Computed values

compound & symmetry & case & expt. & method & remark & result \\
\hline
InSnSbSe & R3m, No. 160 & - & - & HSE06+SOC & - & undoped Seebeck coefficient with scattering by density of states (300 K) -92 μV/K; undoped Seebeck coefficient with scattering by density of states (600 K) -70 μV/K; undoped Seebeck coefficient with scattering by density of states (900 K) -56 μV/K \\
Li2Pd & P6/mmm, No. 191 & hole carriers & - & HSE06+SOC & - & Seebeck coefficient at 900 K (doping 1e+18 per cm³) -9 μV/K; Seebeck coefficient at 900 K (doping 1e+19 per cm³) -9 μV/K; Seebeck coefficient at 900 K (doping 1e+20 per cm³) -9 μV/K; Seebeck coefficient at 900 K (doping 1e+21 per cm³) -9 μV/K \\
AgCuCdSnSe4 & I-4, No. 82 & 300 K & - & r2SCAN+rVV10 & - & frequency below which heat is carried in 100 nm grains (50%) 29 cm-1; frequency below which heat is carried in 100 nm grains (90%) 91 cm-1 \\
Ca2TeO5 & C2/c, No. 15 & 600 K & - & DFT-r2SCAN & - & frequency below which heat is carried in 100 nm grains (50%) 87 cm-1; frequency below which heat is carried in 100 nm grains (90%) 367 cm-1 \\
SrSiN2 & P21/c, No. 14 & 300 K & - & DFT-r2SCAN & - & lattice thermal conductivity within one 100 nm grain (a) 2.7 W/(m K); lattice thermal conductivity within one 100 nm grain (b) 3.8 W/(m K); lattice thermal conductivity within one 100 nm grain (c) 4.7 W/(m K) \\
BiMn(BO3)2 & P-1 & at 600 K & - & r2SCAN+U & - & lattice thermal conductivity 2.4 W/(m K); isotopically pure lattice thermal conductivity 2.4 W/(m K); lattice thermal conductivity in 100 nm grains 2.2 W/(m K); lattice thermal diffusivity 0.73 mm²/s; isochoric heat capacity 3.26 MJ/(m³ K); heat capacity weighted anharmonic linewidth percent of frequency 5.9 \\
monoclinic erbium oxyhydroxide & - & - & - & DFT-r2SCAN & - & highest phonon frequency 3816 cm-1; highest longitudinal phonon frequency at gamma 3816 cm-1; mean phonon frequency 642 cm-1; Debye temperature of the mean phonon frequency 1231 K; widest phonon gap 2951 cm-1; zero point energy 119.3 meV/atom \\
WRh3 & P63/mmc, No. 194 & 300 K & - & DFT-r2SCAN & metallic, and in good metals electrons carry most of the heat; the lattice part leaves out scattering by electrons, so may be too high & electronic thermal conductivity by Wiedemann Franz at 300 K 34 W/(m K); lattice thermal conductivity 15 W/(m K); isotopically pure lattice thermal conductivity 15 W/(m K); lattice thermal conductivity in 100 nm grains 11 W/(m K); lattice thermal diffusivity 5.3 mm²/s; isochoric heat capacity 2.78 MJ/(m³ K); heat capacity weighted anharmonic linewidth percent of frequency 0.53 \\
potassium yttrium polyphosphate (KYP4O12) & P21, No. 4 & - & - & DFT-r2SCAN & - & strongest infrared line 900 cm-1; strongest infrared line's intensity 1389 km/mol; total infrared intensity 13354 km/mol; highest polar longitudinal frequency 1337 cm-1 \\
TiGeO3 & I4/m, No. 87 & - & - & r2SCAN+U+rVV10 & - & bulk modulus 39 GPa \\
yttrium tritelluride (YTe3) & Cmcm, No. 63 & - & - & PBEsol+SOC & - & plasma energy (a) 7.0 eV; plasma energy (b) 0.46 eV; plasma energy (c) 7.0 eV \\
Sr2NbVO6 & I4/m, No. 87 & - & - & r2SCAN+U & - & highest phonon frequency 806 cm-1; mean phonon frequency 326 cm-1; Debye temperature of the mean phonon frequency 626 K; widest phonon gap 80 cm-1; zero point energy 60.7 meV/atom; isochoric specific heat at 298 K 0.477 J/(g K) \\
Ag2Al2Te3S & C2, No. 5 & - & - & r2SCAN+rVV10 & - & energy above hull 37 meV/atom; cohesive energy 3.55 eV/atom; density 5.14 g/cm³; formation energy with spin-orbit coupling -0.493 eV/atom \\
alpha-diniobium carbide & Pnma, No. 62 & - & Nb2C (hcp, P63/mmc): resistivity 65 μΩ cm (298 K) & DFT-r2SCAN & - & resistivity at 300 K (a) 41 μΩ cm; resistivity at 300 K (b) 41 μΩ cm; resistivity at 300 K (c) 30 μΩ cm \\
AcBrClF & R3m, No. 160 & 300 K & - & r2SCAN+rVV10 & - & median free path (heat carriers) 19 nm; median speed (heat carriers) 2.1 km/s; median lifetime (heat carriers) 7.2 ps \\
Cu2MnIn & Fm-3m, No. 225 & - & - & DFT-r2SCAN & - & rms displacement along one axis at 0 K (Cu) 0.051 Å; rms displacement along one axis at 0 K (Mn) 0.046 Å; rms displacement along one axis at 0 K (In) 0.040 Å \\